Ta5Si3N (P63/mcm), dilute P solute by r²SCAN => heat of solution of P -0.52 eV, heat of solution of P at saturation 0.74 eV, change of volume by one atom of P -1.6 Å³
tetragonal Cu1 In1 Se4 Sn1 (I-4) by HSE06+D3 => calculated band gap 1.34 eV; vs lab value: Cu1 In1 Se4 Sn1 (tetragonal): band gap 0.71 eV
Mg16Ag23Zn8 (P2), no spin by r²SCAN => density 6.92 g/cm³, cohesive energy 2.38 eV/atom, states at Fermi level 0.252 per eV per atom
G-phase V6Ni16Si7 by r²SCAN => energy of the cheapest swap of two unlike atoms 1.54 eV
rhombohedral C2 Ca1 O6 Zn1 (R-3) by r2SCAN+rVV10 => net magnetic moment 0.00 μB/atom
cubic magnesium germanide by HSE => calculated least direct gap 1.75 eV; vs lab value: smallest direct gap 1.6 eV (fluorite, Γ15 to Γ1 transition, from optical spectra)
Sn2Sb2Se5 (P-3m1) by r2SCAN+rVV10 => formation energy -0.34 eV/atom; vs lab value: Sn2Sb2Se5 (phase not stated): formation enthalpy -338.6 kJ/mol, or -0.3899 eV/atom (298 K, EMF)
orthorhombic Al4 La3 Pt4 (Immm) by r²SCAN => volume 20.5 Å³/atom
monoclinic MgB2O4 (magnesium metaborate) (P21/c) by r²SCAN => hole self-trapping energy 1.029 eV, depth of the self-trapped hole's level 2.74 eV
Ta2Ge (I4/mcm) by r²SCAN => volume 16.7 Å³/atom
trigonal Lu1 O3 Y1 (P3m1) by r2SCAN+U ΔSCF, scaled to measurement => estimated energy of Ce³⁺'s lowest 4f-5d absorption 2.90 eV
tetragonal Cu4 Mn1 Pd3 (P4/mmm) by r²SCAN => density 9.85 g/cm³, energy above competing phases 62 meV/atom, cohesive energy 4.06 eV/atom, states at Fermi level 0.36 per eV per atom